Computed values

Task: estimate the r²SCAN+rVV10 result for an isolated slab with 6 metal-atom layers built from bulk P42/nmc HfO₂ in the (110) orientation (reference cell for hkl: 3.6 × 3.6 × 5.2 Å, O → NH substitutions per face: 1 per 26 Å²) (remark: not checked against measurements; the film left that phase as it relaxed, and what it became depends on the search).
Answer: cation interlayer distance d_1,2, counted from the surface and averaged over the two sides of the slab 2.593 angstrom, cation interlayer distance d_2,3, counted from the surface and averaged over the two sides of the slab 2.609 angstrom and cation interlayer distance d_3,4, counted from the surface and averaged over the two sides of the slab 2.603 angstrom

Q: What does r²SCAN+rVV10 give for a freestanding ZrO₂ membrane with (001) faces and 3 cation layers, derived from the polar oIII polymorph (Pca2_1) (2 adsorbed H₂O per face in a 27 Å² cell, negative face given 1 H⁺ taken from the positive face, polar direction c) (remark: not checked against measurements)?
A: The interlayer separation Δz between cation planes 1 and 2 (plane 1 at the positive polar surface) is 2.545 angstrom and the interlayer separation Δz between cation planes 2 and 3 (plane 1 at the positive polar surface) is 2.523 angstrom.

Task: estimate the r²SCAN+rVV10 result for a free-standing (0001) film of 10 cation layers cut from layered hexagonal (P63/mmc) GaN (clean slab, indexed to a 3.3 × 3.3 × 4.7 Å bulk cell) (remark: not checked against measurements).
Answer: cation interlayer distance d_1,2, counted from the surface and averaged over the two sides of the slab 2.254 angstrom, cation interlayer distance d_2,3, counted from the surface and averaged over the two sides of the slab 2.364 angstrom, cation interlayer distance d_3,4, counted from the surface and averaged over the two sides of the slab 2.340 angstrom, cation interlayer distance d_4,5, counted from the surface and averaged over the two sides of the slab 2.349 angstrom and cation interlayer distance d_5,6, counted from the surface and averaged over the two sides of the slab 2.350 angstrom

Q: What does r²SCAN+rVV10 give for the 6-cation-layer free-standing (001) slab of C2/m θ-Al₂O₃ (indexed on a 11.8 × 2.9 × 5.6 Å cell, 2×1 cell, with 2 × (O replaced by NH) on each face per 34 Å² cell) (remark: not checked against measurements)?
A: The cation interlayer distance d_1,2, counted from the surface and averaged over the two sides of the slab is 2.627 angstrom, the cation interlayer distance d_2,3, counted from the surface and averaged over the two sides of the slab is 2.829 angstrom and the cation interlayer distance d_3,4, counted from the surface and averaged over the two sides of the slab is 2.603 angstrom.

Q: What does r²SCAN+rVV10 give for an unsupported (100) nanosheet of 8 cation layers taken from cubic rock-salt MgO (Fm-3m) (pristine surface) (remark: not checked against measurements)?
A: The cation interlayer distance d_1,2, counted from the surface and averaged over the two sides of the slab is 2.070 angstrom, the cation interlayer distance d_2,3, counted from the surface and averaged over the two sides of the slab is 2.096 angstrom, the cation interlayer distance d_3,4, counted from the surface and averaged over the two sides of the slab is 2.090 angstrom and the cation interlayer distance d_4,5, counted from the surface and averaged over the two sides of the slab is 2.091 angstrom.

Q: What does r²SCAN+rVV10 give for a free-standing (100) film of 4 cation layers cut from anatase (I41/amd) TiO2 (bare) (remark: not checked against measurements)?
A: The cation interlayer distance d_1,2, counted from the surface and averaged over the two sides of the slab is 1.481 angstrom and the cation interlayer distance d_2,3, counted from the surface and averaged over the two sides of the slab is 2.293 angstrom.

Task: estimate the r²SCAN+rVV10 result for a free-standing (111) film of 5 cation layers cut from polar orthorhombic (Pca21) Hf0.5Zr0.5O2 (polar axis c, Hf and Zr in alternate planes, with 4 × (O added as a peroxide) on each face per 45 Å² cell) (remark: not checked against measurements).
Answer: interlayer separation Δz between cation planes 1 and 2 (plane 1 at the positive polar surface) 3.055 angstrom, interlayer separation Δz between cation planes 2 and 3 (plane 1 at the positive polar surface) 2.961 angstrom, interlayer separation Δz between cation planes 3 and 4 (plane 1 at the positive polar surface) 2.968 angstrom and interlayer separation Δz between cation planes 4 and 5 (plane 1 at the positive polar surface) 3.067 angstrom

Q: What does r²SCAN+rVV10 give for an isolated ZnO(112̄0) slab of 10 cation planes built from the P6_3mc wurtzite phase (2 F in place of one O, substitution density 1 per 29 Å² on each surface) (remark: not checked against measurements)?
A: The cation interlayer distance d_1,2, counted from the surface and averaged over the two sides of the slab is 1.679 angstrom, the cation interlayer distance d_2,3, counted from the surface and averaged over the two sides of the slab is 1.569 angstrom, the cation interlayer distance d_3,4, counted from the surface and averaged over the two sides of the slab is 1.644 angstrom, the cation interlayer distance d_4,5, counted from the surface and averaged over the two sides of the slab is 1.599 angstrom and the cation interlayer distance d_5,6, counted from the surface and averaged over the two sides of the slab is 1.629 angstrom.

Task: estimate the r²SCAN+rVV10 result for a free-standing α-Ga₂O₃(0001) slab (corundum, R3̄c) with 6 cation layers (indexed with a = 5.0 Å, b = 5.0 Å, c = 13.4 Å, coverage of 1 HF per 22 Å² on each surface) (remark: not checked against measurements).
Answer: cation interlayer distance d_1,2, counted from the surface and averaged over the two sides of the slab 2.062 angstrom, cation interlayer distance d_2,3, counted from the surface and averaged over the two sides of the slab 2.288 angstrom and cation interlayer distance d_3,4, counted from the surface and averaged over the two sides of the slab 2.236 angstrom

Q: What does r²SCAN+rVV10 give for a free-standing (10-11) film of 2 cation layers cut from hexagonal (P-3m1) La2O3 (clean slab, indexed to a 3.9 × 3.9 × 6.1 Å bulk cell) (remark: not checked against measurements; the film left that phase as it relaxed, and what it became depends on the search)?
A: The cation interlayer distance d_1,2, counted from the surface and averaged over the two sides of the slab is 0.594 angstrom.

Q: What does r²SCAN+rVV10 give for a (110) slab in vacuum with 5 cation layers cleaved from bulk α-PbO₂-type SnO₂ (space group Pbcn) (clean slab, indexed to a 4.7 × 5.7 × 5.2 Å bulk cell) (remark: not checked against measurements)?
A: The cation interlayer distance d_1,2, counted from the surface and averaged over the two sides of the slab is 3.627 angstrom and the cation interlayer distance d_2,3, counted from the surface and averaged over the two sides of the slab is 3.635 angstrom.

Q: What does r²SCAN+rVV10 give for a free-standing (100) film of 6 cation layers cut from cubic (fluorite, Fm-3m) CeO2 (with 2 H2O taken up on each face per 29 Å² cell) (remark: not checked against measurements)?
A: The cation interlayer distance d_1,2, counted from the surface and averaged over the two sides of the slab is 2.712 angstrom, the cation interlayer distance d_2,3, counted from the surface and averaged over the two sides of the slab is 2.714 angstrom and the cation interlayer distance d_3,4, counted from the surface and averaged over the two sides of the slab is 2.714 angstrom.